HfCl4 adsorbed on clean (110) surface of molybdenum (1.12 nm² cell) was studied in r2SCAN+rVV10, where its d<sub>min</sub>(Hf_molecule–Mo_surface) equals 2.73 Å, its d<sub>min</sub>(Cl_molecule–Mo_surface) equals 2.55 Å, its maximum Hf-Cl bond elongation upon adsorption equals 17 % and its net Bader charge on the adsorbed molecule equals -1.01 e.